DFT results

| Compound | Case | Theory | Highest power factor over relaxation time (with a coefficient of at least 100 microvolt per K, 300 K) [×10¹⁰ W/(m K² s)] |
|---|---|---|---|
| sulvanite-type copper niobium selenide | p-type transport | HSE06 with spin–orbit coupling | 11 |